Simulation summary

uncovered (111) face of rhodium, surface Rh atom (bonded to 9 Rh, and to F of the adsorbate; level with the adsorbate-free surface's top heavy atom; one of 2 alike) beside intact adsorbed TaF5, adsorbate coverage of 1.01 per nm² | RPBE ΔSCF on r2SCAN+rVV10 geometries (remark: its lab check passed, but had no case like this) | Rh 3d5/2 core-level binding energy (CLBE, Fermi-level reference, aligned to one measured peak): 306.95 eV | Rh 3d5/2 binding energy shift relative to the substrate peak: -0.27 eV